DFT results

PET-OMat-S (machine-learned potential) run on Ca3FeO4 (#221) (remark: doubtful: the cell and its end members may not have kept one structure) finished: ΔH_mix relative to CaO (Fm-3m) and FeO (Fm-3m) = 49.87 meV/atom
DFT (r2SCAN) run on HfZr3Ti4As4 (Amm2) finished: polycrystalline transverse sound velocity = 3.212 km s⁻¹, θ_D^el = 409.6 K
hybrid DFT (HSE06) run on Ni3Sb2Sn2 (#8) finished: density of states N(E) averaged over approximately E_F ± 0.2 eV = 0.316 states/eV per atom
WC run on Ge2NbSc2Ti (#115), Ta(Sc) center, 1 of 8 replaced (remark: doubtful: it includes the strain energy of another functional's geometry) finished: substitution energy = 1.1 eV
HISS run on MgPd4Sb3Sr2 (#115) (remark: doubtful: the cell is unstable against strain in DFT) finished: K_0 = 80 GPa
MACE-MPA-0 (machine-learned potential) run on Sc2Ru3Ni (R-3m), Hf substituting for Sc, 1 in 8 finished: substitution energy = -0.1 eV
MS-PBEl run on Y7Rh3 (P63mc), Lu substituting for Y (site 1 of 3), 1 in 28 (remark: doubtful: it includes the strain energy of another functional's geometry) finished: substitution energy = -0.1 eV
r2SCAN+rVV10 run on Ag4MgPd5 (#123), (101) facet, t_film = 9.3 Å finished: computed band-gap energy = 0.0 eV
DFT (r2SCAN) run on N2RbV (#122) finished: electron effective mass = 0.37 mₑ
DFT (r2SCAN) run on InRu2Ta (#123), (110) facet, t_film = 6.7 Å finished: E_surf = 2.2 J m-2
DFT (r2SCAN) run on GaMg4Pt2Si (#187), (11-20) facet, t_film = 10.8 Å finished: density of states N(E) averaged over approximately E_F ± 0.2 eV = 0.258 states/eV per atom
evGW0@r2SCAN run on Cd5HgMgTe7 (#1), Hg(Cd)× center (site 2 of 5), 28-atom host supercell finished: computed largest gap near E_F = 1.300 eV, computed E_gap (HOMO-LUMO) = 1.300 eV